Computed values

Task: estimate the DFT-HSE06 result for the N_O defect in amorphous InGaZnO4 (O site with Ga–O = 1.86 Å, Zn–O = 1.97 Å and In–O = 2.21 Å before defect formation) (remark: a learned potential made the glass; not checked against measurements, and a related check on crystals missed; a single hole may be bound too weakly; one site in one model).
Answer: donor ionization energy (0/+) 0.44 eV, (-/0) CTL below the CBM 0.97 eV, (0/+) CTL above the VBM 2.21 eV and acceptor ionization energy (-/0) 1.68 eV